Calculated properties

compound & space group & system & theory & remark & theoretical minimum vertical band gap [eV] \\
\hline
SnWMoS$_{6}$ & Cm & uniaxial [010] strain of +2% & SCAN+rVV10 & - & 0.662 \\
antimony oxybromide & P4/nmm & - & DFT-LDA & - & 1.900 \\
In2AlAs2Sb & Cm & - & vdW-DF-cx & doubtful: the gap is so narrow that the bands may be crossed or inverted & 0.054 \\
SrSO4 & I41/amd & - & HSE & - & 7.577 \\